formula; space group; method; lattice thermal conductivity along a at 300 K by the Boltzmann equation in r2SCAN [W/(m K)]; lattice thermal conductivity along b at 300 K by the Boltzmann equation in r2SCAN [W/(m K)]; lattice thermal conductivity along c at 300 K by the Boltzmann equation in r2SCAN [W/(m K)]; free path beyond which half of the heat is carried at 300 K by the Boltzmann equation in r2SCAN [nm]; mean lattice thermal conductivity with one isotope of each element at 300 K by the Boltzmann equation in r2SCAN [W/(m K)]; share of the heat-carrying phonons' scattering that is by four-phonon collisions at 300 K by the Boltzmann equation in r2SCAN [%]
spinel ZnSc2S4; -; r²SCAN+rVV10; 9.62; 9.62; 9.62; 142.3; 9.72; 6.0
ScVO2(SO3)2; #14; DFT-r2SCAN; 2.03; 1.64; 1.61; 19.5; 1.77; 23.5
CdZnTeS; #160; DFT-r2SCAN; 2.40; 2.40; 2.47; 33.5; 2.44; 23.8
γ-Mg2GeO4; -; DFT-r2SCAN; 34.19; 34.19; 34.19; 116.6; 35.71; 2.5